DFT results

Formula & Space group & Theory & Result \\
\hline
monoclinic H₂I₂Mn & C2/m, no. 12 & r2SCAN+U+rVV10 & ΔEf -0.49 eV per atom \\
orthorhombic CsLaMgSe₃ & Cmcm, no. 63 & r2SCAN+rVV10 & conduction-band effective mass along a 0.45 m_e; electron effective mass along [001] 1.2 m_e; effective electron mass in the b direction 1.2 m_e \\
Cr3Si & Pm-3n & r²SCAN & electric field gradient Vzz at Cr 1.49 ×10²¹ V/m²; EFG asymmetry (Cr) 0.11; magnitude of e²qQ/h at the Cr site 5.42 MHz; highest NQR transition frequency for Cr 2.72 MHz; electric field gradient Vzz at Si 0.14 ×10²¹ V/m²; EFG asymmetry (Si) 0.00 \\
monoclinic AsGe₂Sc₆Te₃ & C2/m, no. 12 & r²SCAN & 46 component of the elastic stiffness tensor in Voigt notation -5.8 GPa \\